With PBEsol, we obtain for RePt2Ni (P4/mmm) a resistivity times mean free path, ρλ (in the basal plane) of 4.996 10⁻¹⁶ Ω m², a resistivity times mean free path, ρλ (along c) of 5.215 10⁻¹⁶ Ω m², a Poisson's ratio (Hill average) of 0.342, a longitudinal speed of sound in a polycrystal of 4.864 km/s, a transverse speed of sound in a polycrystal of 2.384 km/s and an elastic Debye temperature of 332.6 K.